Simulation summary

| crystal | symmetry | case | functional | remark | E_surf [J m-2] |
|---|---|---|---|---|---|
| In2Al3Sb5(100) surface | I-4m2 | film thickness 8.9 Å | AM05 | doubtful: it includes the strain energy of another functional's geometry | 0.51 |
| Pt2CuIn(100) surface | I4/mmm | film thickness 6.0 Å | HSE06 | doubtful: it includes the strain energy of another functional's geometry | 1.54 |
| Ir2S3(010) surface | Pbcn | film thickness 9.0 Å | HSE06 | doubtful: it includes the strain energy of another functional's geometry | 1.54 |
| In2GaAsSb2(100) surface | I-4m2 | film thickness 8.8 Å | r2SCAN+D3(BJ) | doubtful: it includes the strain energy of another functional's geometry | 0.61 |
| KCuTe(11-20) surface | P63/mmc | film thickness 8.8 Å | r²SCAN | - | 0.38 |
| Cd2HgSSe2(100) surface | Cmc21 | film thickness 12.8 Å | Stillinger-Weber (force field) | - | 0.80 |
| InSn3Bi | P21/m | (010) surface, 8.0 Å film | PBEsol | doubtful: the cells may differ in a second way, such as a distortion that only some of them made, so their differences needn't come from the stated change | 0.46 |
| SrMg2Zn2In2 | R-3m | (11-20) surface, 6.9 Å film | PBEsol | - | 0.75 |
| InCrO2(11-20) surface | R-3m | film thickness 9.0 Å | r²SCAN | - | 1.67 |
| Pd7Cu4Ga(10-10) surface | P-3m1 | film thickness 7.3 Å | GAM | doubtful: it includes the strain energy of another functional's geometry | 1.41 |
| HfTiGe(001) surface | I4/mmm | film thickness 7.4 Å | PBEsol | - | 2.00 |
| AgIn5(110) surface | P4/mmm | film thickness 9.2 Å | PBEsol | - | 0.53 |
| LaBiO2Te(100) surface | I4mm | film thickness 8.1 Å | HSE03 | doubtful: it includes the strain energy of another functional's geometry | 0.68 |
| MgAu8Ga2(110) surface | C2/m | film thickness 7.7 Å | optB88-vdW | doubtful: it includes the strain energy of another functional's geometry | 0.94 |
| Ca4ZrPd5(101) surface | P4/mmm | film thickness 10.1 Å | PBEsol | - | 1.36 |
| Sc3O(11-20) surface | P6322 | film thickness 8.4 Å | r²SCAN | - | 1.55 |